First-principles data

NbPtCu4 [F-43m] by r2SCAN -> formation energy per atom -0.2 eV/atom
As2 Bi1 Hf4 Sb1 [P-6m2] by r2SCAN -> Hf 5d contribution to N(E_F) in states per eV per Hf atom 0.43, Bi 6s contribution to N(E_F) in states per eV per Bi atom 0.006, Bi 6p contribution to N(E_F) in states per eV per Bi atom 0.035, Sb 5s contribution to N(E_F) in states per eV per Sb atom 0.004, Sb 5p contribution to N(E_F) in states per eV per Sb atom 0.031, As 4s contribution to N(E_F) in states per eV per As atom 0.001
Pb2 S1 Te1 [R-3m] by r2SCAN with spin–orbit coupling -> valence-band spin splitting 0.00 meV, spin-splitting parameter α of the valence band 0.00 eV Å, conduction-band spin splitting 0.00 meV, conduction band spin splitting parameter α_c 0.00 eV Å
Mg3RhIn3Ge2 [P-62m] by r2SCAN -> Rh 4d contribution to N(E_F) in states per eV per Rh atom 0.23, In 5s contribution to N(E_F) in states per eV per In atom 0.054, In 5p contribution to N(E_F) in states per eV per In atom 0.25, Ge 4s contribution to N(E_F) in states per eV per Ge atom 0.019, Ge 4p contribution to N(E_F) in states per eV per Ge atom 0.60
Cu1 La1 Pt1 Sn2 [P4/nmm] by r2SCAN -> ρ 9.51 g/cm3
Al1 Fe3 Ge1 [R-3m] by r2SCAN (remark: elastically unstable) -> ρ 6.48 g/cm3
Cu1 K1 Se3 Y1 [P2_1/m] by r2SCAN+rVV10 -> formation energy per atom -1.4 eV/atom
Cs3 La1 Nb2 O8 [P-3m1] by r2SCAN -> Nb quadrupolar coupling magnitude 8.15 MHz, highest Nb NQR frequency 1.36 MHz
Ce1 F8 Li2 Sr1 [I-4] by r2SCAN -> modulus of rigidity 25.2 GPa, Young's modulus of elasticity 67.3 GPa, Poisson's ratio ν 0.34, ρ 4.17 g/cm3, bulk modulus 68.0 GPa, A^U 0.72
Au1 Ca1 Sr1 [Pnma] by r2SCAN -> absorptive part of the interband relative permittivity at 3 eV 2.4, absorptive part of the interband relative permittivity at 5 eV 5.1
Li1 Si2 Th2 [P4/mbm] by r2SCAN -> maximum ρλ over the transport axes 79.5 ×10⁻¹⁶ Ω m²
Li1 Pa8 S17 [C2/m] by r2SCAN -> total magnetic moment per atom 0.3 μB/atom